{"compound": "AlIn3As4", "space_group": "P-43m, cubic", "system": "Cu substitutional on Al, an ordered alloy", "method": "HSE06 hybrid DFT", "minimum Cu–As interatomic distance in charge state 0 [Å]": 2.38, "Δr(Cu) from the lattice site, q = 0 [Å]": 0.07, "minimum Cu–As interatomic distance in charge state -1 [Å]": 2.39, "Δr(Cu) from the lattice site, q = -1 [Å]": 0.02, "minimum Cu–As interatomic distance in charge state -2 [Å]": 2.39, "Δr(Cu) from the lattice site, q = -2 [Å]": 0.02}
{"compound": "ZB GaAs", "system": "Cu substitutional on Ga", "method": "DD-RSH-CAM", "minimum Cu–As interatomic distance in charge state 0 [Å]": 2.35, "Δr(Cu) from the lattice site, q = 0 [Å]": 0.03, "minimum Cu–As interatomic distance in charge state -1 [Å]": 2.37, "Δr(Cu) from the lattice site, q = -1 [Å]": 0.02, "minimum Cu–As interatomic distance in charge state -2 [Å]": 2.36, "Δr(Cu) from the lattice site, q = -2 [Å]": 0.03}